At the AM05 level, HfGa2MgO6 [R3, No. 146] shows a mean electron effective mass of 0.37 electron masses. At the HSE06+D3(BJ) level, ordered GaTe0.75Se0.25 [P3m1, No. 156] (at 1.5 GPa) shows a calculated smallest direct gap of 0.980 eV.